Calculated properties

crystal; case; method; remark; result
amorphous Si3N4 with 4.3 NH2 and 4.3 NH per nm²; etch step (*N)3Si(NH2) + HF(g) + HF(g) → (*N)2SiF(NH2) + *NH + HF(g) (HF breaking the Si-N back bond, with a second HF as the proton's relay), Si site with initial Si–N bond lengths of 1.73, 1.73, 1.79 and 1.79 Å, cell area 1.16 nm²; r2SCAN+rVV10; "not checked against measurements; a proton is already shared or passed in the adsorbed state; one patch of a glass that a learned potential made; one site of one small amorphous model; the surface is metastable, as it has a lower form"; co-adsorption energy of both molecules before reaction (negative if bound) -1.90 eV
interstitial H near the interface of amorphous Al2O3 on monolayer MoS2; 6.5 Å into the amorphous Al2O3 from interface 1, bonded to 1 O at charge +1, bonded to 2 Al at charge -1, Fermi level at the VBM of monolayer MoS2, against H2 molecules; HISS; "one site in one model; its depth differs with its charge; not checked against measurements"; formation energy (charge -1) 2.84 eV